Calculated properties

orthorhombic AgRb2Se4V (space group Fddd, #70) by HSE => calculated direct band gap 2.09 eV, calculated band gap including spin-orbit coupling 1.96 eV
tetragonal Ga2Te3 (space group I-42d, #122) by HSE => calculated direct band gap 1.27 eV
cubic Ba2Hf2O12Si3 (space group P213, #198) by HSE => calculated direct band gap 6.24 eV, calculated band gap including spin-orbit coupling 6.23 eV
B3AsSe2 (space group R3m) by HSE => calculated direct band gap 2.97 eV
Rb2TeS2 (space group Cmc21) by r2SCAN+rVV10 => calculated direct band gap 1.43 eV
Li2Te (space group Pnma) by HSE => calculated direct band gap 3.41 eV, calculated band gap including spin-orbit coupling 2.87 eV, mass density 3.71 g/cc, decomposition energy (negative if stable) 45 meV atom⁻¹ [expt.: Li2Te (fluorite, Fm-3m): density = 3.39 g/cm³ (X-ray)]
Th3P4-type Sb4Th3 by HSE => calculated direct band gap 0.58 eV, calculated band gap including spin-orbit coupling 0.09 eV
rhombohedral CaMgO6Sn2 (space group R3, #146) by HSE => calculated direct band gap 4.72 eV, calculated band gap including spin-orbit coupling 4.46 eV
triclinic B10C10Cu4I5LiN10 (space group P1, #1) by HSE => calculated direct band gap 0.85 eV, calculated band gap including spin-orbit coupling 0.85 eV
alpha-Y2Si2O7 (space group P-1) by HSE => calculated direct band gap 6.68 eV
monoclinic Bi2O10Se3 (space group C2/c, #15) by HSE => calculated direct band gap 5.20 eV, mass density 5.78 g/cc, decomposition energy (negative if stable) -22 meV atom⁻¹
CoScO3 (space group R3c) by HSE => calculated direct band gap 3.50 eV
triclinic Ag3HgO4V (space group P1, #1) by r²SCAN => calculated direct band gap 1.75 eV
trigonal HgSe7 (space group P3121, #152) by r2SCAN+rVV10 => calculated direct band gap 1.43 eV
Tl2MgSnSe4 (space group I-42m) by HSE => calculated direct band gap 1.07 eV, calculated band gap including spin-orbit coupling 0.87 eV
tetragonal As4Ga2SiZn (space group I-42m, #121) by HSE => calculated direct band gap 1.68 eV, calculated band gap including spin-orbit coupling 1.59 eV